Within r2SCAN+D3(BJ), CuIrBa2 in R3m, No. 160 (under an applied pressure of 0.5 GPa) is found to have a density of states within about 0.2 eV of the Fermi energy of 0.442 states/eV per atom.
Within SCAN, MoTiCAs in P-6m2, No. 187 (at the lattice parameters of TiNbCAs) is found to have a density of states within about 0.2 eV of the Fermi energy of 0.427 states/eV per atom.
Pt3Ta in Pm-3m, No. 221 (at the lattice parameters of TaRu3) was studied in r²SCAN, where its density of states within about 0.2 eV of the Fermi energy equals 1.117 states/eV per atom, its average Fermi velocity equals 2.882 10⁵ m/s, its isotropically averaged Drude plasma energy equals 4.737 eV and its direction-averaged resistivity scaling figure of merit (ρ0λ) equals 7.487 10⁻¹⁶ Ω m².
Within LDA, ZnIrSr2 in Amm2, No. 38 is found to have a density of states within about 0.2 eV of the Fermi energy of 0.481 states/eV per atom and an average Fermi velocity of 4.257 10⁵ m/s.
Within LDA, Ni5PTe2 in I4/mmm, No. 139 (remark: doubtful: it relaxed to a cell whose proportions differ from the given one's by over 8%) is found to have a density of states within about 0.2 eV of the Fermi energy of 0.740 states/eV per atom.
Within PBEsol, ZrMo3Ge2 in I4mm (on the lattice of ZrTi3Ge2) is found to have a density of states within about 0.2 eV of the Fermi energy of 0.929 states/eV per atom, an isotropically averaged Drude plasma energy of 4.364 eV, a bare in-plane plasma frequency ωp,ab of 4.486 eV, a bare c-axis plasma frequency ωp,c of 4.108 eV, a direction-averaged resistivity scaling figure of merit (ρ0λ) of 10.24 10⁻¹⁶ Ω m² and a basal-plane ρλ of 9.551 10⁻¹⁶ Ω m².
Ga2Ti6N in P-3m1, No. 164 was studied in vdW-DF2, where its density of states within about 0.2 eV of the Fermi energy equals 1.137 states/eV per atom.
AlAgZr2 in I4/mmm, No. 139 (at the lattice parameters of Zr2ZnAl) was studied in r²SCAN, where its density of states within about 0.2 eV of the Fermi energy equals 0.764 states/eV per atom, its average Fermi velocity equals 4.253 10⁵ m/s, its isotropically averaged Drude plasma energy equals 4.709 eV, its bare in-plane plasma frequency ωp,ab equals 5.057 eV, its bare c-axis plasma frequency ωp,c equals 3.919 eV and its direction-averaged resistivity scaling figure of merit (ρ0λ) equals 11.22 10⁻¹⁶ Ω m².
Ti2Sn in P63/mmc was studied in WC (remark: doubtful), where its density of states within about 0.2 eV of the Fermi energy equals 0.604 states/eV per atom.
In2CoSc3 in P4/mmm, No. 123 (biaxially strained by -1.2% in the (110) plane) was studied in r²SCAN (remark: doubtful), where its density of states within about 0.2 eV of the Fermi energy equals 0.326 states/eV per atom.
NiFePt2Ca4N2 in I4/mmm, No. 139 (+1.6% (001) biaxial strain, out-of-plane dimension fixed) was studied in r²SCAN, where its density of states within about 0.2 eV of the Fermi energy equals 0.251 states/eV per atom, its spin polarisation near the Fermi level equals 60.87 %, its highest spin magnetic moment among all atomic sites equals 2.232 Bohr magnetons, its energy difference ΔE with respect to the unstrained lattice equals 4.954 meV per atom and its average in-plane stress (σxx + σyy)/2 (tensile > 0) equals 2.723 GPa.
Within SCAN, α-Cr2Ti (+0.5% strain applied along the [111] axis) is found to have a density of states within about 0.2 eV of the Fermi energy of 0.501 states/eV per atom.
Within OFR2, AuNi5 in P4/mmm, No. 123 is found to have a density of states within about 0.2 eV of the Fermi energy of 1.401 states/eV per atom, a spin polarisation near the Fermi level of -74.65 % and a highest spin magnetic moment among all atomic sites of 0.672 Bohr magnetons.
Al3InNSb3 in R3m, No. 160 was studied in PBEsol, where its density of states within about 0.2 eV of the Fermi energy equals 0.326 states/eV per atom.
Within r2SCAN+SOC, tetragonal Pt2Si is found to have a density of states within about 0.2 eV of the Fermi energy of 0.257 states/eV per atom and an average Fermi velocity of 9.717 10⁵ m/s.
Within mBEEF, hexagonal OsB2 is found to have a density of states within about 0.2 eV of the Fermi energy of 0.352 states/eV per atom.
Within r2SCAN+rVV10, Ca2La2Ru in P4/mmm is found to have a density of states within about 0.2 eV of the Fermi energy of 0.885 states/eV per atom.
ZnPd5 in P-62m, No. 189 was studied in HSE06, where its density of states within about 0.2 eV of the Fermi energy equals 0.865 states/eV per atom.
GdPd2In in Fm-3m (+2% biaxial strain in the (001) plane) was studied in BEEF-vdW, where its density of states within about 0.2 eV of the Fermi energy equals 0.669 states/eV per atom, its average Fermi velocity equals 5.484 10⁵ m/s, its spin polarisation near the Fermi level equals -6.51 %, its highest spin magnetic moment among all atomic sites equals 6.788 Bohr magnetons, its energy difference ΔE with respect to the unstrained lattice equals 4.895 meV per atom and its average in-plane stress (σxx + σyy)/2 (tensile > 0) equals 2.025 GPa.
Mo3In in P4/mmm (on the lattice of Ta3In) was studied in PBEsol, where its density of states within about 0.2 eV of the Fermi energy equals 0.718 states/eV per atom and its average Fermi velocity equals 3.114 10⁵ m/s.
Within PBEsol, AlZnMgCa in F-43m, No. 216 (under an applied pressure of 3 GPa) is found to have a density of states within about 0.2 eV of the Fermi energy of 0.292 states/eV per atom and an average Fermi velocity of 9.307 10⁵ m/s.
TaZr3C2N2 in R-3m, No. 166 (biaxially strained by +1.5% in the (0001) plane) was studied in r²SCAN, where its density of states within about 0.2 eV of the Fermi energy equals 0.298 states/eV per atom, its energy difference ΔE with respect to the unstrained lattice equals 8.680 meV per atom and its average in-plane stress (σxx + σyy)/2 (tensile > 0) equals 7.625 GPa.
Ga3AlCa in I-4m2, No. 119 was studied in r²SCAN, where its density of states within about 0.2 eV of the Fermi energy equals 0.229 states/eV per atom, its isotropically averaged Drude plasma energy equals 4.931 eV, its bare in-plane plasma frequency ωp,ab equals 5.638 eV, its bare c-axis plasma frequency ωp,c equals 3.061 eV, its direction-averaged resistivity scaling figure of merit (ρ0λ) equals 19.32 10⁻¹⁶ Ω m² and its basal-plane ρλ equals 15.32 10⁻¹⁶ Ω m².
Ni5Pt in P-6m2, No. 187 (biaxially strained by +0.75% in the (0001) plane) was studied in HSEsol, where its density of states within about 0.2 eV of the Fermi energy equals 0.402 states/eV per atom, its spin polarisation near the Fermi level equals -37.62 % and its highest spin magnetic moment among all atomic sites equals 1.278 Bohr magnetons.
Within OFR2, Ag4HfMg in Cmmm, No. 65 (under an applied pressure of 6 GPa) is found to have a density of states within about 0.2 eV of the Fermi energy of 0.376 states/eV per atom.
Within PBEsol, LaO2 in I4/mmm, No. 139 (at the lattice parameters of LaN2) is found to have a density of states within about 0.2 eV of the Fermi energy of 0.266 states/eV per atom, an average Fermi velocity of 7.554 10⁵ m/s, an isotropically averaged Drude plasma energy of 5.440 eV, a bare in-plane plasma frequency ωp,ab of 0.782 eV, a bare c-axis plasma frequency ωp,c of 9.357 eV and a direction-averaged resistivity scaling figure of merit (ρ0λ) of 13.15 10⁻¹⁶ Ω m².
Pt2IrCu3 in P4/mmm was studied in LDA, where its density of states within about 0.2 eV of the Fermi energy equals 1.222 states/eV per atom.
Within HSE06, Hf6N2O in P-31m, No. 162 is found to have a density of states within about 0.2 eV of the Fermi energy of 0.368 states/eV per atom.
AlRu3Ti2 in P4/mmm, No. 123 (+3.6% (001) biaxial strain, out-of-plane dimension fixed) was studied in AM05 (remark: doubtful), where its density of states within about 0.2 eV of the Fermi energy equals 0.510 states/eV per atom.
Within r2SCAN-L, GaNb2 in I4/mmm, No. 139 is found to have a density of states within about 0.2 eV of the Fermi energy of 0.993 states/eV per atom and an average Fermi velocity of 2.692 10⁵ m/s.
MoSiC2 in Pmn21, No. 31 was studied in r²SCAN, where its density of states within about 0.2 eV of the Fermi energy equals 0.604 states/eV per atom.
Within HSE06, Zn3AuCa in I4mm, No. 107 is found to have a density of states within about 0.2 eV of the Fermi energy of 0.407 states/eV per atom.